Calculations on MgSnI4 (P-3m1) with the Wannier-Mott model (on r²SCAN's masses and permittivity) (remark: by the Wannier-Mott model) yield a calculated E_b of the optical-gap exciton of 0.19 eV.
With the Wannier-Mott model (on r²SCAN's masses and permittivity), we obtain for TlBiO2 (P2/c) (remark: by the Wannier-Mott model) a calculated E_b of the optical-gap exciton of 0.11 eV.